Simulation summary

an isolated system of one neutral ruthenium atom and one neutral cesium atom (lowest electronic state found, classical scattering by the repulsive part of the potential, by centre-of-mass energy) was studied in scalar-relativistic MP2 (remark: not checked against measurements), where its elastic momentum-transfer cross section Q_m at 100 eV equals 5.37 Å², its elastic momentum-transfer cross section Q_m at 300 eV equals 3.53 Å², its elastic momentum-transfer cross section Q_m at 1000 eV equals 1.99 Å² and its elastic momentum-transfer cross section Q_m at 3000 eV equals 1.08 Å².

Within scalar-relativistic MP2, an isolated system of one neutral magnesium atom and one neutral tantalum atom (lowest electronic state found, classical scattering by the repulsive part of the potential, by centre-of-mass energy) (remark: not checked against measurements; less sure, as one determinant describes the pair poorly) is found to have an elastic momentum-transfer cross section Q_m at 100 eV of 3.81 Å², an elastic momentum-transfer cross section Q_m at 300 eV of 2.22 Å², an elastic momentum-transfer cross section Q_m at 1000 eV of 1.13 Å² and an elastic momentum-transfer cross section Q_m at 3000 eV of 0.571 Å².

Within scalar-relativistic PBE0, an isolated pair of neutral O and Rb atoms (lowest electronic state found, classical scattering by the repulsive part of the potential, by centre-of-mass energy) (remark: not checked against measurements) is found to have an elastic momentum-transfer cross section Q_m at 100 eV of 2.62 Å², an elastic momentum-transfer cross section Q_m at 300 eV of 1.59 Å², an elastic momentum-transfer cross section Q_m at 1000 eV of 0.756 Å² and an elastic momentum-transfer cross section Q_m at 3000 eV of 0.335 Å².

an isolated system of one neutral magnesium atom and one neutral cadmium atom (lowest electronic state found, classical scattering by the repulsive part of the potential, by centre-of-mass energy) was studied in scalar-relativistic Hartree-Fock (remark: not checked against measurements), where its elastic momentum-transfer cross section Q_m at 100 eV equals 3.71 Å², its elastic momentum-transfer cross section Q_m at 300 eV equals 2.23 Å², its elastic momentum-transfer cross section Q_m at 1000 eV equals 1.09 Å² and its elastic momentum-transfer cross section Q_m at 3000 eV equals 0.518 Å².

an isolated system of one neutral nitrogen atom and one neutral yttrium atom (lowest electronic state found, classical scattering by the repulsive part of the potential, by centre-of-mass energy) was studied in scalar-relativistic ωB97M-V (remark: not checked against measurements), where its elastic momentum-transfer cross section Q_m at 100 eV equals 2.53 Å², its elastic momentum-transfer cross section Q_m at 300 eV equals 1.54 Å², its elastic momentum-transfer cross section Q_m at 1000 eV equals 0.724 Å² and its elastic momentum-transfer cross section Q_m at 3000 eV equals 0.318 Å².

an isolated system of one neutral oxygen atom and one neutral mercury atom (lowest electronic state found, classical scattering by the repulsive part of the potential, by centre-of-mass energy) was studied in scalar-relativistic PBE0 (remark: not checked against measurements), where its elastic momentum-transfer cross section Q_m at 100 eV equals 3.11 Å², its elastic momentum-transfer cross section Q_m at 300 eV equals 1.90 Å², its elastic momentum-transfer cross section Q_m at 1000 eV equals 0.990 Å² and its elastic momentum-transfer cross section Q_m at 3000 eV equals 0.480 Å².

an isolated system of one neutral beryllium atom and one neutral antimony atom (lowest electronic state found, classical scattering by the repulsive part of the potential, by centre-of-mass energy) was studied in scalar-relativistic PBE0 (remark: not checked against measurements), where its elastic momentum-transfer cross section Q_m at 100 eV equals 2.52 Å², its elastic momentum-transfer cross section Q_m at 300 eV equals 1.37 Å², its elastic momentum-transfer cross section Q_m at 1000 eV equals 0.603 Å² and its elastic momentum-transfer cross section Q_m at 3000 eV equals 0.248 Å².

Within scalar-relativistic Hartree-Fock, an isolated system of one neutral hydrogen atom and one neutral argon atom (lowest electronic state found, classical scattering by the repulsive part of the potential, by centre-of-mass energy) (remark: not checked against measurements) is found to have an elastic momentum-transfer cross section Q_m at 100 eV of 0.799 Å², an elastic momentum-transfer cross section Q_m at 300 eV of 0.327 Å², an elastic momentum-transfer cross section Q_m at 1000 eV of 0.0905 Å² and an elastic momentum-transfer cross section Q_m at 3000 eV of 0.0234 Å².